Calculated properties

formula	symmetry	functional	result
HfNbO4	C2/m	SevenNet-0+D3(BJ) (machine-learned potential)	arithmetic mean of the Voigt and Reuss shear moduli 39.94 GPa; VRH-averaged elastic modulus E 111.3 GPa; polycrystalline Poisson's ratio ν (Hill average) 0.394; polycrystalline longitudinal sound velocity 5.875 km/s; transverse sound velocity v_t of the polycrystalline aggregate 2.459 km/s; Debye temperature (elastic) 343.1 K
NaCrO2	C2/m	LDA	arithmetic mean of the Voigt and Reuss shear moduli 88.32 GPa; VRH-averaged elastic modulus E 220.0 GPa; maximum spin magnetic moment on a single atom 2.198 μB; polycrystalline Poisson's ratio ν (Hill average) 0.246; polycrystalline longitudinal sound velocity 7.485 km/s; transverse sound velocity v_t of the polycrystalline aggregate 4.347 km/s